Calculated properties

Task: estimate the r2SCAN+rVV10 result for an unsupported 6-cation-layer ZrO2 (111) slab cleaved from the monoclinic P21/c phase (bare, 1 Si substituting Zr per 49 Å² of cell area, dopants placed mid-slab) (remark: not checked against measurements).
Answer: mean CN_eff(Si) 4.0, average nearest-neighbor bond length of Si 1.662 Å, mean Bader charge q_B of silicon 3.19 e and mean bond-vector change far from the dopant atoms 0.06 Å

Q: What does r2SCAN+rVV10 give for a free-standing (101) slab of tetragonal (P42/nmc) Hf0.5Zr0.5O2 with 6 cation layers (indexed on a 3.6 × 3.6 × 5.2 Å cell, Hf and Zr in alternate planes, 1×2 cell, bare, doped with 1 Si for Hf per 90 Å² cell, dopants in the second cation layer at the face with the lower vacuum level before doping) (remark: not checked against measurements)?
A: The mean CN_eff(Si) is 4.0, the average nearest-neighbor bond length of Si is 1.675 Å, the mean Bader charge q_B of silicon is 3.21 e and the mean bond-vector change far from the dopant atoms is 0.04 Å.

Q: What does r2SCAN+rVV10 give for an unsupported 6-cation-layer HfO2 (-111) slab cleaved from the monoclinic P21/c phase (with 2 H2O taken up on each face, doped with 1 Si for Hf per 44 Å² cell, dopants in the middle layers) (remark: not checked against measurements)?
A: The mean CN_eff(Si) is 5.3, the average nearest-neighbor bond length of Si is 1.813 Å, the mean Bader charge q_B of silicon is 3.20 e and the mean bond-vector change far from the dopant atoms is 0.04 Å.